Rb2MgCdF6 (#225) | DFT-r2SCAN | atomic volume: 15.1 Å^3/atom
TaMoRuCo4Rh (#38), +1.5% uniaxial strain along [100] | DFT-r2SCAN | calculated band gap: 0.00 eV
Cd6LaSc (#123), -1.6% biaxial strain in the (001) plane | PET-OMAD-S (machine-learned potential) | total energy per atom referenced to zero strain: 1.734 meV atom⁻¹ | average in-plane stress (σ_xx + σ_yy)/2 (tensile > 0): -0.778 GPa
Sc2AgZn (#63) | LDA (VWN) | average DOS within approximately ±0.2 eV of the Fermi level: 0.926 states/eV per atom